Computed values

Bi2Sr2O7 (space group #74) by HSE06 hybrid DFT → theoretical widest gap near the Fermi level 1.799 eV, theoretical gap between filled and empty levels 1.799 eV
Sr4LiHgPd8Sb6 (space group I-42m) by DFT (PBEsol) → formation energy -0.77 eV/atom
alpha-stannous oxide, isolated sheet, layer count 3 by r2SCAN+D3(BJ) → electron affinity 3.75 eV [lab value: SnO (P4/nmm): electron affinity = 3.8 eV (printed film about 4 nm thick, UPS)]
Cu3SbSe4 (space group #121) by HSE06 hybrid DFT → density of states within about 0.4 eV of the Fermi level 0.045 states/eV per atom
TiZr2SiO8 (space group #6) by WC (remark: doubtful: it includes the strain energy of another functional's geometry) → energy of mixing from ZrTiO4 and ZrSiO4 in the Pmn21 structure 0.766 meV/atom
(010) PbIn2HgCl4 surface (space group #12), 10.8 Å thick by sX-LDA → theoretical smallest direct gap 2.065 eV
Pd6Y2Sb3 (space group #157) by HSE06 hybrid DFT → density of states within about 0.4 eV of the Fermi level 0.366 states/eV per atom
Mg2Pt9Ag (space group P4/mmm), Li substituting for Mg, 1 in 4 by DFT (PBEsol) → density of states within about 0.4 eV of the Fermi level 0.764 states/eV per atom
Fe4ZnGa (space group C2/m), (110) surface, 3.5 Å film by HISS (remark: doubtful: it includes the strain energy of another functional's geometry) → surface energy 1.76 J/m2
CoTiSi (space group #189), point defect Mn_{Ti}, Mn doping level: 11.1% by r2SCAN meta-GGA → density of states within about 0.4 eV of the Fermi level 0.607 states/eV per atom, spin polarisation near the Fermi level 3.99 %, net spin moment of the cell 4.636 μB, largest spin moment on one atom 3.224 μB
Sn5Si2Ge7 (space group #160), neutral point defect Vac_{Ge} (site 2 of 7), supercell size: 42 atoms by GAM (remark: doubtful: a label or description may not fit the structure that was computed) → density of states within about 0.4 eV of the Fermi level 0.199 states/eV per atom
In7AlSb8 (space group P1), neutral Sb vacancy (site 3 of 8), 32-atom cell, from the pure elements by DFT (PBEsol) (remark: doubtful) → formation energy 1.96 eV